Computed values

| Compound | Symmetry | System | Method | Electron affinity (EA) [eV] |
|---|---|---|---|---|
| Bi2MnTe4 | R-3m | freestanding sheet, thickness 1 layer | LDA | 4.18 |